Calculated properties

rMGGAC predicts that Rb2MgSiS4 [I-42m] has a hole effective mass m_h* harmonically averaged over directions of 1.758 m0.
r2SCAN gives Li7TaO6 [R3] (uniaxial strain ∥ [0001]: -1.2%) a static dielectric constant κ of 12.1.
r2SCAN gives Rb2InLaI6 [R3] (at 1 GPa) a lowest q = 0 optical phonon frequency ν_opt (minus sign if imaginary) of 25.80 cm-1.
r2SCAN gives Ta2Nb2NiPd [P4mm] an average DOS within approximately ±0.4 eV of the Fermi level of 0.774 states/eV per atom and an E_mix (ref. TaNbPd and TaNbNi, both P4/nmm) of 6.077 meV/atom.
PET-MAD-S 1.6 (machine-learned potential) gives hexagonal diamond Si [P63/mmc] (+1% uniaxial strain along [0001]) a lowest q = 0 optical phonon frequency ν_opt (minus sign if imaginary) of 122.5 cm-1, a directionally averaged lattice thermal conductivity κ_L at 300 K of 130.1 W/mK, a phonon thermal conductivity perpendicular to the c-axis at 300 K of 129.9 W/mK, a κ_L along the c axis at 300 K of 130.3 W/mK and a direction-averaged lattice contribution to the thermal conductivity at 300 K with every element isotopically pure of 139.9 W/mK. Experiment gives unstrained Si (Fd-3m) a thermal conductivity of 149 W/(m K) (from heat flux at 100 K/cm gradient). Experiment gives unstrained Si (cubic, Fd-3m) a thermal conductivity of 149 W/(m K) (single crystal). Experiment gives unstrained Si (diamond, Fd-3m) a thermal conductivity of 1.45 W/(cm K) (300 K).
rMS-RPBEl gives ZnCd2HgSe4 [Pmm2] an effective mass of electrons of 0.05 m0.
HSE06+D3(BJ) gives BiAsSe3 [R3m] (at 1 GPa) a calculated energy gap of 0.48 eV.
GW (G₀W₀@r²SCAN) predicts that Cu2SiO3 [Cmc21] has a calculated E_g^dir of 3.072 eV.